Computed values

Pt3S4TeSe in Cm by r²SCAN+D3(BJ) (remark: doubtful: the gap is so narrow that the bands may be inverted) → electron effective mass m* 0.32 m_e
Mg3CdO4 (magnesium cadmium oxide) in Pmm2 by GGA-PBEsol → electron effective mass m* 0.29 m_e
Pb5CdS6 (lead cadmium sulfide) in C2/m by r2SCAN meta-GGA (remark: doubtful) → electron effective mass m* 0.22 m_e
Cd3MnSe4 (cadmium manganese selenide) in R3m by r2SCAN meta-GGA (remark: not the ground state) → electron effective mass m* 0.09 m_e
ZnSiSe3 in R-3 by HSE06+D3(BJ) → electron effective mass m* 0.39 m_e
ScCu2GaO4 (scandium copper gallium oxide) in P-3m1 by v2-sregTM → electron effective mass m* 0.49 m_e
TlAl3P4 (thallium aluminum phosphide) in P3m1 by HSE06 hybrid DFT → electron effective mass m* 0.40 m_e
CdZn2Se2Te in Cmc21 by GGA-PBEsol → electron effective mass m* 0.08 m_e
Cd2MnSe3 in P63mc by HISS (remark: not the ground state) → electron effective mass m* 0.14 m_e
CaThF6 in Fm-3m by HSE06 hybrid DFT → electron effective mass m* 0.66 m_e
Sr5S4Se in C2/m by r2SCAN meta-GGA (remark: doubtful) → electron effective mass m* 0.41 m_e
AgLa2P2O in C2/m by HSE06 hybrid DFT → electron effective mass m* 0.32 m_e
SnHfO3 (tin hafnium oxide) in P21/m by MN15-L → electron effective mass m* 0.93 m_e
Au2RbPTe4 in I222 by HISS+SOC → electron effective mass m* 0.69 m_e
MgCdHgTe3 (magnesium cadmium mercury telluride) in Cm by HLE16 → electron effective mass m* 0.15 m_e
Al2Cu2S3Te in C2 by DFT-LDA → electron effective mass m* 0.27 m_e
PbSnSi2O8 in Cmmm by r2SCAN meta-GGA → electron effective mass m* 0.25 m_e
ScSbS2 in P1 by MGGAC → electron effective mass m* 0.59 m_e
InAlN2 in P3m1, +1.5% uniaxial strain along [0001], other dimensions held by vdW-DF-cx → electron effective mass m* 0.15 m_e
AgLiCdO2 (silver lithium cadmium oxide) in C2/m by MGGAC → electron effective mass m* 0.20 m_e
Al2GaBN4 in I-4 by r2SCAN meta-GGA → electron effective mass m* 0.45 m_e
SrCdSn2O6 (strontium cadmium tin oxide) in R3 by PBEsol+D3(BJ) → electron effective mass m* 0.24 m_e
MgAs2O6 in P-31m by DFT-LDA → electron effective mass m* 0.33 m_e
BeCaSbH in P3m1 by TASK → electron effective mass m* 0.43 m_e